DFT results

r2SCAN molecular dynamics run on rearranged form of amorphous Al2O3 with OH, then modified (added HCl: 3.6 per nm²), recoil ejection of AlCl(OH2) from the surface, kick along the outward normal to the group AlCl(OH2) as a whole, which has 3 Al-O bonds to the surface and whose Al lies 1.47 Å below the highest atom, 1.11 nm² cell at 0 K, one trajectory after a recoil of 10.38 eV, the departing fragment being the kicked atoms with any ligands that hung on them, less any that have broken away (remark: may be off, as the trajectory didn't conserve energy well; a learned potential made the glass) finished: rise of the departing fragment (at 141.47 fs) = 3.50 Å, rise of the departing fragment (at 189.79 fs) = 4.00 Å, rise of the departing fragment (at 247.18 fs) = 4.50 Å
LC-ωPBE-D3(BJ)/SMD//B3LYP-D4 run on the aqueous cleavage of the Si-F bond of Si(OH)3-F by water, 4 further explicit waters, in pure water, associative path (remark: this method missed its lab check) finished: Gibbs energy of the reactant complex relative to the separated reactants (25 °C) = 11.9 kJ/mol, Gibbs energy of the first transition state relative to the separated reactants (Si-O forms, 25 °C) = 45.7 kJ/mol, Gibbs energy of the first intermediate relative to the separated reactants (adduct, 25 °C) = 31.9 kJ/mol, Gibbs energy of the second intermediate relative to the separated reactants (adduct, 25 °C) = 46.5 kJ/mol, Gibbs energy of the third transition state relative to the separated reactants (Si-F breaks, 25 °C) = 72.4 kJ/mol, Gibbs energy of the product complex relative to the separated reactants (25 °C) = 28.4 kJ/mol
transition-state theory on HSE06-D3(BJ)//r2SCAN+rVV10 run on Si0.5Ge0.5(100)(2×1) with one F per dimer atom, etch step (*Ge)GeF3 → *GeF + GeF2(g) (GeF2 leaving; once the site has reacted with 2 F2), 1.22 nm² cell (remark: r2SCAN+rVV10 missed its lab check on barriers; one random arrangement of the alloy; other bonds change too; the products lie above the transition state) finished: log10 of the rate constant of crossing the barrier in s⁻¹ (25 °C) = -8.4, log10 of the rate constant of crossing the barrier in s⁻¹ (250 °C) = 1.0, log10 of the rate constant of crossing the barrier in s⁻¹ (600 °C) = 6.0
HSE06 on r2SCAN geometries run on low-density non-crystalline InGaZnO4 (mass density 5.24 g/cm³), H atom (neighbours Ga at 1.64 Å (which has 3 O), Ga at 1.84 Å (3 O); nearest O at 2.65 and 2.74 Å) at an O vacancy holding one H (charge 0; as H on metal; the missing O was bonded to 2 Ga and 1 Zn; nearest metals Ga at 1.8 Å, Ga at 1.8 Å, In at 3.0 Å, Zn at 3.1 Å and Zn at 4.0 Å) (remark: a learned potential made the glass; this form is never the stable one in HSE06) finished: net s spin on the atom (in its PAW sphere) = 0.006 electrons
DFT-PBEsol run on BeO in the flat-layer P6_3/mmc-type hexagonal structure (planarity imposed), 16.7% of cation sites occupied by Mg, stress-free, one quasi-random Be40Mg8O48 cell (remark: not checked against measurements) finished: lattice constant a = 2.823 Å, lattice constant c = 4.720 Å
r2SCAN+rVV10 run on hydrogen-terminated silicon (100)-(2×1) with one hydrogen atom at each end of every dimer, band of the bend of SiH bonded to three Si (10 modes per cell) at the reacting site before the step Si-H* + Hf(MeCp)2Me(OMe) → Si-Hf(MeCp)2(OMe)* + CH4, 1.2 nm² cell (remark: not checked against measurements) finished: infrared intensity (per cell, field normal to the surface) = 1.1 km/mol
DFT (r2SCAN) run on Bi at the bcc Mo Σ11 (332)[1-10] symmetric tilt boundary, one solute atom per 0.93 nm² (remark: only its sign was checked against measurements) finished: Rice-Wang change in the work of separation per solute atom (negative if embrittling) (solute left where the cleavage finds it) = -2.22 eV, change in the work of separation per area (solute left where the cleavage finds it) = -0.38 J/m²
harmonic transition-state theory on r2SCAN+rVV10//rev-vdW-DF2 run on the reaction OH* → H* + O* on Ir(100) (remark: the same calculation in rev-vdW-DF2 missed its lab check on barriers) finished: log10 of the forward rate constant in s⁻¹ (200 °C) = 5.1, log10 of the forward rate constant in s⁻¹ (300 °C) = 6.5, log10 of the forward rate constant in s⁻¹ (400 °C) = 7.5, log10 of the backward rate constant in s⁻¹ (300 °C, per site at unit coverages) = 5.5